DFT results

ordered In0.5Ga0.5Se (#186) / SevenNet-l3i5+D3(BJ) (machine-learned potential) (remark: without LO-TO splitting) / highest zone-center phonon frequency 258 cm-1
magnesium germanium nitride (#156) / PET-OMat-S (machine-learned potential) (remark: without LO-TO splitting) / highest zone-center phonon frequency 787 cm-1
Ag2AlCu (#8) / DFT-PBEsol (remark: without LO-TO splitting) / highest zone-center phonon frequency 275 cm-1
Ag2AlSbSr (#107) / PET-OMat-S (machine-learned potential) (remark: without LO-TO splitting) / highest zone-center phonon frequency 270 cm-1
ordered CdS0.4Se0.4Te0.2 (#119) / MACE-MPA-0 (machine-learned potential) (remark: without LO-TO splitting) / highest zone-center phonon frequency 248 cm-1
Hf2S6Zr (#12) / PBE+D3(BJ) (remark: without LO-TO splitting) / highest zone-center phonon frequency 335 cm-1
CHf4N2 (#139) / DFT (LDA) (remark: without LO-TO splitting) / highest zone-center phonon frequency 666 cm-1
ordered RuGe0.5Si0.5 (#4) / DFT-PBEsol (remark: without LO-TO splitting) / highest zone-center phonon frequency 424 cm-1
SnSi4C3Ge2 (I-4m2) / PET-OMat-S (machine-learned potential) (remark: without LO-TO splitting) / highest zone-center phonon frequency 618 cm-1
PdNiSi2 (P21/m) / MACE-MPA-0 (machine-learned potential) (remark: without LO-TO splitting) / highest zone-center phonon frequency 352 cm-1
ordered Hg0.2Zn0.8S (#160) / DFT-PBEsol (remark: without LO-TO splitting) / highest zone-center phonon frequency 341 cm-1
Ag2Al3Ni (#123) / PET-OMat-S (machine-learned potential) (remark: without LO-TO splitting) / highest zone-center phonon frequency 309 cm-1